DFT results

* Sr2LaCu9 (C2/m), neutral Cu vacancy (site 3 of 3), 36-atom cell, from the pure elements: DFT (r2SCAN) defect formation energy 0.87 eV
* tetragonal SnZrSe₂S₂ (No. 81), neutral missing tin atom (next to 4 S), 24-atom supercell, elemental reference states: DFT (LDA) (remark: doubtful: it includes the strain energy of another functional's geometry) defect formation energy 2.60 eV
* Sr2Ir4AlGe3 (P-4m2), neutral Ir vacancy (site 1 of 3), 30-atom cell, from the pure elements: DFT (PBEsol) defect formation energy 1.58 eV
* tetragonal Al₂CoIr₂MnTi₂ (No. 115), neutral cobalt antisite on the manganese site, 32-atom supercell, elemental reference states: MACE-MPA-0 (machine-learned potential) defect formation energy -0.34 eV
* SrCuBiSe3 (P-1), neutral Se vacancy (5-fold site), 36-atom cell, from the pure elements: hybrid DFT (HSE06) (remark: doubtful: it includes the strain energy of another functional's geometry) defect formation energy 2.25 eV
* trigonal Bi₂Ca₃Sb (No. 162), neutral calcium antisite on the antimony site, 36-atom supercell, elemental reference states: DFT (LDA) (remark: doubtful: it includes the strain energy of another functional's geometry) defect formation energy 0.51 eV
* Ga3Al2P2As3 (Cm), neutral As vacancy (next to 3 Al and 1 Ga), 30-atom cell, from the pure elements: MS-PBEl (remark: doubtful: it includes the strain energy of another functional's geometry) defect formation energy 3.89 eV
* monoclinic Ni₅PdFe₄Mn₂ (No. 10), neutral missing nickel atom (next to 6 Fe, 2 Mn, 3 Ni and 1 Pd), 24-atom supercell, elemental reference states: hybrid DFT (HSE06) (remark: doubtful: it includes the strain energy of another functional's geometry) defect formation energy 1.46 eV